According to HSE06, a chlorine–fluorine defect pair (Cl<sub>C</sub>–F<sub>i</sub>) in 4H-silicon carbide (most favourable atomic arrangement for each defect charge) (remark: its two charges lie on unlike sites or axes; not checked against measurements) has a defect level E(+2/+1) − E<sub>v</sub>, hydrostatic strain with ΔV/V₀ = -1.5% of 2.282 eV, a defect level E(+2/+1) − E<sub>v</sub>, hydrostatic strain with ΔV/V₀ = +1.5% of 2.217 eV, a CTL (+2/+1) referenced to the valence band edge, -2% in-plane biaxial strain on (001) of 2.163 eV, a CTL (+2/+1) referenced to the valence band edge, +2% in-plane biaxial strain on (001) of 2.130 eV, an ε(+2/+1) − E<sub>VBM</sub> for the lowest-energy orientation under [100] uniaxial stress at -1% strain of 2.197 eV and an ε(+2/+1) − E<sub>VBM</sub> for the lowest-energy orientation under [100] uniaxial stress at +1% strain of 2.209 eV.
At the HSE06 level, an aluminum–vacancy defect pair (Al<sub>Hf</sub>–V<sub>O</sub>) in m-hafnium dioxide (most favourable atomic arrangement for each defect charge) (remark: the supercell may bias an open shell's anisotropy; its two charges lie on unlike sites or axes; not checked against measurements) shows a defect level E(0/-1) − E<sub>v</sub>, hydrostatic strain with ΔV/V₀ = -1.5% of 4.561 eV, a defect level E(0/-1) − E<sub>v</sub>, hydrostatic strain with ΔV/V₀ = +1.5% of 4.618 eV, a CTL (0/-1) referenced to the valence band edge, -2% in-plane biaxial strain on (001) of 4.567 eV, a CTL (0/-1) referenced to the valence band edge, +2% in-plane biaxial strain on (001) of 4.607 eV, a Fermi level above E<sub>V</sub> at which the stable charge state changes between 0 and -1, at -1% strain under uniaxial stress along [100] of 4.609 eV and a Fermi level above E<sub>V</sub> at which the stable charge state changes between 0 and -1, at +1% strain under uniaxial stress along [100] of 4.557 eV.